Within r2SCAN+rVV10, the ligand transfer F* + SiCl4 → Cl* + SiFCl3, which hands Cl to a top Si atom (originally bonded to 3 N and 1 F) on β-Si3N4(0001) with 6.0 F and 6.0 NH per nm² (1.50 nm² cell) is found to have a Cl-Si separation at the saddle point (bond formed in the reaction) of 2.41 Å, a Si-F separation at the saddle point (bond formed in the reaction) of 1.70 Å, a r(Si-Cl) at the TS, bond broken of 2.34 Å, a r(F-Si) at the TS, bond broken of 2.14 Å and a lower limit of the imaginary vibrational frequency at the transition state of 128 cm^-1.